First-principles data

Q: What does DFT (r2SCAN) give for aluminum nitride (AlN) [P6_3mc] (wurtzite-type, stretched along [10-11] with transverse and shear stresses relaxed to zero)?
A: The interatomic distance of the most elongated Al-N neighbor pair at 12.5% strain in tension is 2.031 Å, the interatomic distance of the most elongated Al-N neighbor pair at 15% strain in tension is 2.074 Å, the interatomic distance of the most elongated Al-N neighbor pair at 17.5% strain in tension is 2.130 Å, the interatomic distance of the most elongated Al-N neighbor pair at 20% strain in tension is 2.225 Å, the interatomic distance of the most elongated Al-N neighbor pair at 20.6% strain in tension is 2.260 Å and the interatomic distance of the most elongated Al-N neighbor pair at 21.2% strain in tension is 2.312 Å.